Computed values

formula & symmetry & functional & remark & total Fermi surface area, summed over both spins [Å⁻²] & mean Fermi velocity v_F [×10⁵ m/s] & g(E_F), electronic density of states per atom at the Fermi level [states/(eV atom)] \\
\hline
D022-Ga3Ti & I4/mmm & RPBE & not checked against measurements & 20.6 & 6.04 & 0.374 \\
Ag2Ge2Sr & I4/mmm & RPBE & not checked against measurements & 19.3 & 8.60 & 0.329 \\
L12 ZrIr3 & Pm-3m & RPBE & not checked against measurements & 37.1 & 5.98 & 0.755 \\
L12 NbZn3 & Pm-3m & LAK & not checked against measurements & 20.2 & 6.56 & 0.316 \\
In3Ni2 & P-3m1 & GGA-PBEsol & not checked against measurements & 21.7 & 7.68 & 0.332 \\
theta-NTa & - & r²SCAN + SOC & not checked against measurements & 0.453 & 4.29 & 0.0155 \\
Li2Pd & P6/mmm & HSE & not checked against measurements; the lattice has imaginary phonons at 295 K in one or more functionals & 24.2 & 10.8 & 0.200 \\
rock-salt SY & Fm-3m & TASK & not checked against measurements & 30.5 & 10.4 & 0.422 \\